DFT results

Q: What does GGA-PBEsol give for the band of the bend of GeH bonded to Ge and two Si (2 modes per cell) at the reacting site after the step NH3(g) → NH2* + H* (at the two atoms of one dimer (bare Ge and bare Ge)) on (2×1) Si(001) with H termination everywhere else (2.4 nm² supercell) (remark: not checked against measurements; the product may have lower forms; rough, from few k-points)?
A: The in-plane IR intensity per cell (x + y) is 570 km/mol.